DFT results

compound & space group & functional & remark & formation energy [eV per atom] \\
\hline
MnTiVS$_4$ & #8 & r2SCAN & doubtful & -1.3 \\
Ti$_3$RhIr$_8$ & #10 & r2SCAN & - & -0.8 \\
Sr3Al2MoO9 & P-3m1 & r²SCAN+rVV10 & doubtful: it includes the strain energy of another functional's geometry & -3.2 \\
Cd$_2$Si$_2$PAs$_3$ & #5 & PBEsol & - & -0.1 \\
YHfSb & P4/nmm & LDA & - & -0.8 \\
CaMgAgInSe$_4$ & #82 & PET-MAD-S 1.6 (machine-learned potential) & - & -1.1 \\
Ru$_3$Ir & #194 & LDA & doubtful: it includes the strain energy of another functional's geometry & 0.0 \\
TiPd$_8$ & #139 & MS-PBEl & doubtful: it includes the strain energy of another functional's geometry & -0.4 \\
Sb$_6$STe$_8$ & #8 & PET-OMAD-S+D3(BJ) (machine-learned potential) & - & -0.1 \\
V2WSiGe5 & P1 & LDA & doubtful: it includes the strain energy of another functional's geometry & -0.2 \\
RuCuGa$_2$ & #123 & PBEsol & - & -0.2 \\
Ti$_2$WCu & #123 & PBEsol & - & -0.1 \\